compound, space group, case, functional, remark, result
TaW3Se6Te2, P-6m2, -, mBEEF, "doubtful: the average over energy may be far from the value at the Fermi level itself, and can even change the other way", average DOS within approximately ±0.4 eV of the Fermi level 0.249 states/eV per atom
FeRh2In, P4/mmm, parallel (FM) spin order, LDA, -, average DOS within approximately ±0.4 eV of the Fermi level 0.915 states/eV per atom; spin polarisation of the electronic states near the Fermi level -63.63 %; largest atomic spin magnetic moment 3.199 μB
Sn5Zn2Se3Te4, Imm2, -, WC, -, average DOS within approximately ±0.4 eV of the Fermi level 0.207 states/eV per atom
FeSnPb, Ima2, opposite spins on successive (110) layers, PBEsol, -, average DOS within approximately ±0.4 eV of the Fermi level 0.938 states/eV per atom; largest atomic spin magnetic moment 2.087 μB; total energy with respect to the ferromagnetically initialised solution 92.08 meV per Fe atom
TaPt3Se8, C2/m, -, r2SCAN+D3(BJ), -, average DOS within approximately ±0.4 eV of the Fermi level 0.262 states/eV per atom
Hf3Ti2Se7Te3, P3m1, -, rev-vdW-DF2, -, average DOS within approximately ±0.4 eV of the Fermi level 0.351 states/eV per atom
Ba6Zn2HgIn3, Immm, strained +2.25% in shear between [010] and [100], r²SCAN, -, average DOS within approximately ±0.4 eV of the Fermi level 0.738 states/eV per atom; E(ε) − E(0) 1.103 meV per atom; tangential stress 0.429 GPa
IrRh5Al8, P2/m, +1.5% (001) biaxial strain, r²SCAN, -, average DOS within approximately ±0.4 eV of the Fermi level 0.411 states/eV per atom; mean biaxial stress (tension positive) 4.313 GPa